Calculated properties

Compound  Symmetry  Theory  Remark  Net moment [μB per atom]
RaMo(PO4)2  No. 2  r2SCAN+U  -  0.00
V4O7  P-1  HSE06  -  0.00
BaSm2FeS5  No. 140  r²SCAN  4f moments left out; the magnetic order is undecided  0.44
NaNd(CO3)2  No. 26  r²SCAN  4f moments left out  0.00